Simulation summary

[DFT-LDA] Cu7Se4 (No. 215): shear modulus of elasticity = 14 GPa, Young's modulus = 40 GPa
[r2SCAN+D4] Nb5Sb9Se20 (P1): shear modulus of elasticity = 11 GPa, Young's modulus = 30 GPa